{"formula": "non-crystalline InGaZnO4 formed by cooling at 270 kelvin per picosecond", "case": "O atom (bonded to 1 In, 1 Ga and 1 Zn; 3.26 Å from the defect) at an O vacancy (charge 0; the missing O was bonded to 2 In and 1 Zn; nearest metals Zn at 1.7 Å, In at 1.9 Å, In at 2.4 Å, Zn at 2.9 Å and Zn at 3.1 Å)", "xc": "HSE06 on r2SCAN geometries", "remark": "such values missed their lab check; a learned potential made the glass", "¹⁷O quadrupolar coupling constant C_Q [MHz]": 6.13}
{"formula": "amorphous In-Zn oxide (In:Zn = 1:2)", "case": "O atom (bonded to 1 In and 3 Zn at 1.96 to 2.30 Å), defect-free, quenched sample 2", "xc": "HSE06 on r2SCAN geometries", "remark": "such values missed their lab check; a learned potential made the glass", "¹⁷O quadrupolar coupling constant C_Q [MHz]": 4.99}
{"formula": "amorphous In-Ga-Zn oxide (In:Ga:Zn = 3:1:1)", "case": "O atom (bonded to 2 In and 2 Zn; 2.65 Å from the defect) at an O vacancy (charge 0; the missing O was bonded to 2 In and 1 Zn; nearest metals In at 1.7 Å, Zn at 1.8 Å, In at 1.9 Å, In at 3.3 Å and Zn at 3.3 Å)", "xc": "HSE06 on r2SCAN geometries", "remark": "such values missed their lab check; a learned potential made the glass; it may ionize in a larger cell; includes a lasting rearrangement of the glass", "¹⁷O quadrupolar coupling constant C_Q [MHz]": -2.99}
{"formula": "amorphous In2O3", "case": "O atom (bonded to 3 In at 2.03 to 2.13 Å) (the 3rd highest in coupling of 3 such), quenched, defect-free, sample ID 4", "xc": "LAK on r2SCAN geometries", "remark": "such values missed their lab check; a learned potential made the glass", "¹⁷O quadrupolar coupling constant C_Q [MHz]": 3.30}
{"formula": "a-In-Zn-O (cation ratio In:Zn = 1:3)", "case": "O atom (bonded to 4 Zn at 2.01 to 2.10 Å), quenched, defect-free, sample ID 4", "xc": "HSE06 on r2SCAN geometries", "remark": "such values missed their lab check; a learned potential made the glass; the sign means little, as η is near 1", "¹⁷O quadrupolar coupling constant C_Q [MHz]": 2.35}
{"formula": "amorphous In-Ga-Zn-O (In:Ga:Zn = 1:3:2)", "case": "O atom (neighbours Ga at 1.87 Å (which has 5 O), Ga at 1.90 Å (4 O), Zn at 1.98 Å (4 O); 3.96 Å from the defect) at an O vacancy (charge +2; the missing O was bonded to 1 In, 1 Ga and 1 Zn; nearest metals In at 2.2 Å, Ga at 2.5 Å, Zn at 2.7 Å, Zn at 3.0 Å and Ga at 3.8 Å)", "xc": "HSE06 on r2SCAN geometries", "remark": "such values missed their lab check; a learned potential made the glass; includes a lasting rearrangement of the glass", "¹⁷O quadrupolar coupling constant C_Q [MHz]": 5.11, "electric field gradient asymmetry parameter": 0.27}
{"formula": "a-Ga-Zn-O (cation ratio Ga:Zn = 2:1)", "case": "O atom (bonded to 1 Ga and 2 Zn; 3.83 Å from the defect) at interstitial H (charge -1; as a hydroxyl; nearest metals Ga at 2.4 Å, Zn at 2.4 Å, Ga at 2.7 Å, Ga at 2.9 Å and Ga at 2.9 Å)", "xc": "LAK on r2SCAN geometries", "remark": "such values missed their lab check; a learned potential made the glass; metals trap two of the electrons, and in HSE06 such forms are almost never as stable as charge +1; includes a lasting rearrangement of the glass", "¹⁷O quadrupolar coupling constant C_Q [MHz]": -4.14}
{"formula": "a-In-Zn-O (cation ratio In:Zn = 2:1)", "case": "O atom (bonded to 2 In and 1 Zn; 2.94 Å from the defect) at interstitial H (charge +1; as a hydroxyl; nearest metals In at 2.4 Å, In at 2.7 Å, In at 2.8 Å, In at 2.9 Å and In at 3.3 Å)", "xc": "HSE06 on r2SCAN geometries", "remark": "such values missed their lab check; a learned potential made the glass", "¹⁷O quadrupolar coupling constant C_Q [MHz]": 4.95}
{"formula": "amorphous Ga2O3", "case": "O atom (bonded to 3 Ga at 1.91 to 1.96 Å), defect-free, quenched sample 4", "xc": "r2SCAN with semicore states", "remark": "such values missed their lab check; a learned potential made the glass", "¹⁷O quadrupolar coupling constant C_Q [MHz]": 4.92}
{"formula": "amorphous In-Ga-Zn-O (In:Ga:Zn = 4:2:3)", "case": "O atom (bonded to 2 In and 1 Ga; 2.88 Å from the defect) at an O vacancy holding one H (charge -1; as H on metal; the missing O was bonded to 3 In; nearest metals In at 1.4 Å, In at 2.1 Å, In at 2.3 Å, Zn at 2.9 Å and Zn at 3.3 Å)", "xc": "HSE06 on r2SCAN geometries", "remark": "such values missed their lab check; a learned potential made the glass; it may ionize in a larger cell; metals trap two of the electrons, and in HSE06 such forms are almost never as stable as charge +1", "¹⁷O quadrupolar coupling constant C_Q [MHz]": 3.44}
{"formula": "amorphous In-Ga-Zn oxide (In:Ga:Zn = 2:2:1)", "case": "O atom (bonded to 4 In at 2.13 to 2.23 Å), defect-free, quenched sample 5", "xc": "r2SCAN with semicore states", "remark": "such values missed their lab check; a learned potential made the glass", "¹⁷O quadrupolar coupling constant C_Q [MHz]": 2.56}
{"formula": "a-In-Ga-O (cation ratio In:Ga = 1:5)", "case": "O atom (bonded to 3 Ga at 1.81 to 1.98 Å) (the higher in coupling of 2 such), quenched, defect-free, sample ID 2", "xc": "HSE06 on r2SCAN geometries", "remark": "such values missed their lab check; a learned potential made the glass", "¹⁷O quadrupolar coupling constant C_Q [MHz]": 3.79}
{"formula": "a-Ga-Zn-O (cation ratio Ga:Zn = 5:1)", "case": "O atom (bonded to 4 Ga; 3.10 Å from the defect) at interstitial H (charge +1; as a hydroxyl; nearest metals Ga at 2.3 Å, Ga at 2.4 Å, Zn at 2.4 Å, Ga at 2.7 Å and Ga at 2.8 Å)", "xc": "HSE06 on r2SCAN geometries", "remark": "such values missed their lab check; a learned potential made the glass", "¹⁷O quadrupolar coupling constant C_Q [MHz]": 2.73}
{"formula": "amorphous In-Ga-Zn-O (In:Ga:Zn = 2:1:1)", "case": "O atom (bonded to 3 In and 1 Ga; to 2 In and 1 Ga without the defect; 2.56 Å from the defect) at an O vacancy (charge +2; the missing O was bonded to 1 In and 2 Ga; nearest metals In at 2.0 Å, Ga at 2.6 Å, Ga at 2.7 Å, Zn at 3.1 Å and Zn at 3.3 Å)", "xc": "HSE06 on r2SCAN geometries", "remark": "such values missed their lab check; a learned potential made the glass", "¹⁷O quadrupolar coupling constant C_Q [MHz]": 2.88}
{"formula": "amorphous In-Ga-Zn oxide (In:Ga:Zn = 4:1:1)", "case": "O atom (bonded to 2 In and 2 Zn; 3.50 Å from the defect) at interstitial H (charge -1; as a hydroxyl; nearest metals In at 2.3 Å, Zn at 2.4 Å, In at 2.6 Å, In at 2.7 Å and In at 3.4 Å)", "xc": "HSE06 on r2SCAN geometries", "remark": "such values missed their lab check; a learned potential made the glass; it may ionize in a larger cell; metals trap two of the electrons, and in HSE06 such forms are almost never as stable as charge +1; includes a lasting rearrangement of the glass", "¹⁷O quadrupolar coupling constant C_Q [MHz]": 1.45}
{"formula": "amorphous In-Ga-Zn-O (In:Ga:Zn = 3:1:2)", "case": "O atom (bonded to 2 In, 1 Ga and 1 Zn; 3.13 Å from the defect) at an O vacancy (charge 0; the missing O was bonded to 1 In, 2 Ga and 1 Zn; nearest metals In at 1.7 Å, Ga at 2.0 Å, Zn at 2.1 Å, Ga at 2.2 Å and In at 3.7 Å)", "xc": "r²SCAN", "remark": "such values missed their lab check; a learned potential made the glass; it may ionize in a larger cell", "¹⁷O quadrupolar coupling constant C_Q [MHz]": -1.94, "electric field gradient asymmetry parameter": 0.40}